Ag2BeGeS4 (I-4); DFT-r2SCAN; ν of the strongest IR band: 512 cm-1; band strength A of the most intense IR absorption: 1155 km/mol; total infrared intensity: 2875 km/mol; highest longitudinal-optic (LO) polar mode frequency: 542 cm-1
CuAs₂O₆ (#12); r²SCAN and HSE06; ν of the strongest IR band: 549 cm-1; band strength A of the most intense IR absorption: 1735 km/mol; total infrared intensity: 6250 km/mol; highest longitudinal-optic (LO) polar mode frequency: 781 cm-1
Na5TbMo4O16 (I41/a); DFT-r2SCAN; ν of the strongest IR band: 769 cm-1; band strength A of the most intense IR absorption: 4770 km/mol; total infrared intensity: 15002 km/mol; highest longitudinal-optic (LO) polar mode frequency: 950 cm-1
TlBiTe₂ (#166); r²SCAN+rVV10 and r²SCAN; ν of the strongest IR band: 57 cm-1; band strength A of the most intense IR absorption: 1560 km/mol; total infrared intensity: 2006 km/mol; highest longitudinal-optic (LO) polar mode frequency: 130 cm-1
MgCd4Te5 (I-4m2); r²SCAN+rVV10 and r²SCAN; ν of the strongest IR band: 242 cm-1; band strength A of the most intense IR absorption: 351 km/mol; total infrared intensity: 1506 km/mol; highest longitudinal-optic (LO) polar mode frequency: 281 cm-1
Mg6NiFeO8 (Pmmm); r²SCAN+U and HSE06; ν of the strongest IR band: 374 cm-1; band strength A of the most intense IR absorption: 2061 km/mol; total infrared intensity: 9537 km/mol; highest longitudinal-optic (LO) polar mode frequency: 693 cm-1
PbAs₂O₄ (#14); DFT-r2SCAN; ν of the strongest IR band: 601 cm-1; band strength A of the most intense IR absorption: 1481 km/mol; total infrared intensity: 5113 km/mol; highest longitudinal-optic (LO) polar mode frequency: 782 cm-1
BaHf(PO₄)₂ (#12); DFT-r2SCAN; ν of the strongest IR band: 955 cm-1; band strength A of the most intense IR absorption: 2929 km/mol; total infrared intensity: 10744 km/mol; highest longitudinal-optic (LO) polar mode frequency: 1195 cm-1
SnSe₂ (#122); r²SCAN+rVV10 and r²SCAN; ν of the strongest IR band: 226 cm-1; band strength A of the most intense IR absorption: 230 km/mol; total infrared intensity: 466 km/mol; highest longitudinal-optic (LO) polar mode frequency: 253 cm-1
Tl₃PO₄ (#173); DFT-r2SCAN; ν of the strongest IR band: 983 cm-1; band strength A of the most intense IR absorption: 2204 km/mol; total infrared intensity: 5382 km/mol; highest longitudinal-optic (LO) polar mode frequency: 1027 cm-1
Gd₂GeO₅ (#62); r²SCAN and HSE06; ν of the strongest IR band: 275 cm-1; band strength A of the most intense IR absorption: 1690 km/mol; total infrared intensity: 6171 km/mol; highest longitudinal-optic (LO) polar mode frequency: 831 cm-1
Bi₂MnPdO₆ (#146); r²SCAN+U and HSE06; ν of the strongest IR band: 340 cm-1; band strength A of the most intense IR absorption: 1777 km/mol; total infrared intensity: 8935 km/mol; highest longitudinal-optic (LO) polar mode frequency: 571 cm-1
CdSO₄·H₂O (#14); DFT-r2SCAN; ν of the strongest IR band: 3251 cm-1; band strength A of the most intense IR absorption: 1862 km/mol; total infrared intensity: 7852 km/mol; highest longitudinal-optic (LO) polar mode frequency: 3343 cm-1
inverse spinel Mg₂SnO₄ (#74); DFT-r2SCAN; ν of the strongest IR band: 425 cm-1; band strength A of the most intense IR absorption: 1028 km/mol; total infrared intensity: 4088 km/mol; highest longitudinal-optic (LO) polar mode frequency: 724 cm-1
LaAg₂O₄ (#15); r²SCAN and HSE06; ν of the strongest IR band: 530 cm-1; band strength A of the most intense IR absorption: 921 km/mol; total infrared intensity: 4282 km/mol; highest longitudinal-optic (LO) polar mode frequency: 608 cm-1
Li5NbO5 (C2/m); DFT-r2SCAN; ν of the strongest IR band: 340 cm-1; band strength A of the most intense IR absorption: 1705 km/mol; total infrared intensity: 10085 km/mol; highest longitudinal-optic (LO) polar mode frequency: 822 cm-1
La₂Ti₂SiO₉ (#12); DFT-r2SCAN; ν of the strongest IR band: 488 cm-1; band strength A of the most intense IR absorption: 1678 km/mol; total infrared intensity: 17802 km/mol; highest longitudinal-optic (LO) polar mode frequency: 1090 cm-1
Mg2InSbO6 (R3); DFT-r2SCAN; ν of the strongest IR band: 494 cm-1; band strength A of the most intense IR absorption: 1523 km/mol; total infrared intensity: 6648 km/mol; highest longitudinal-optic (LO) polar mode frequency: 729 cm-1
LaGaZrO₅ (#15); DFT-r2SCAN; ν of the strongest IR band: 529 cm-1; band strength A of the most intense IR absorption: 1399 km/mol; total infrared intensity: 8079 km/mol; highest longitudinal-optic (LO) polar mode frequency: 732 cm-1
Ba₃O₂S (#164); DFT-r2SCAN; ν of the strongest IR band: 104 cm-1; band strength A of the most intense IR absorption: 2356 km/mol; total infrared intensity: 3860 km/mol; highest longitudinal-optic (LO) polar mode frequency: 363 cm-1
Rb₃TaS₄ (#62); r²SCAN+rVV10 and r²SCAN; ν of the strongest IR band: 417 cm-1; band strength A of the most intense IR absorption: 398 km/mol; total infrared intensity: 1426 km/mol; highest longitudinal-optic (LO) polar mode frequency: 450 cm-1
YScTeO₆ (#163); DFT-r2SCAN; ν of the strongest IR band: 418 cm-1; band strength A of the most intense IR absorption: 1624 km/mol; total infrared intensity: 7798 km/mol; highest longitudinal-optic (LO) polar mode frequency: 745 cm-1
Sr₃Al₃NbSi₂O₁₄ (#150); DFT-r2SCAN; ν of the strongest IR band: 725 cm-1; band strength A of the most intense IR absorption: 2523 km/mol; total infrared intensity: 18069 km/mol; highest longitudinal-optic (LO) polar mode frequency: 1049 cm-1
Au₃VSe₄ (#215); r²SCAN+rVV10 and r²SCAN; ν of the strongest IR band: 111 cm-1; band strength A of the most intense IR absorption: 78.2 km/mol; total infrared intensity: 204 km/mol; highest longitudinal-optic (LO) polar mode frequency: 283 cm-1